Simulation summary

Compound	Space group	Theory	Result
Zn₂CdMgSe₃S	Cm	DFT (PBEsol)	harmonic average of the effective mass of holes over crystal directions 0.339 mₑ; enthalpy of mixing ΔH_mix from the R3m end members MgCdZn₂S₄ and MgCdZn₂Se₄ -6.491 meV per atom
In₂BaTe₄	P4/nbm	DFT (PBEsol)	harmonic average of the effective mass of holes over crystal directions 0.271 mₑ; G_VRH 12.96 GPa; aggregate Young's modulus Y (VRH) 32.68 GPa; elastic modulus C11 36.55 GPa; elastic modulus C12 14.01 GPa
half-Heusler PbPtHf	-	r²SCAN+SOC	harmonic average of the effective mass of holes over crystal directions 0.242 mₑ
CdPb₄STe₄	R3̄m	r2SCAN meta-GGA	harmonic average of the effective mass of holes over crystal directions 0.262 mₑ